Simulation summary

We ran DFT (r2SCAN) on ScTiSb (P4/nmm) (remark: The state that began with all its spins parallel has moments of quite other sizes, and lies 17 meV per spin above this order in r2SCAN, which is far more than in the model. So its spins don't follow the model, and none of these values can be relied on) and found that its Curie–Weiss temperature is 69 K.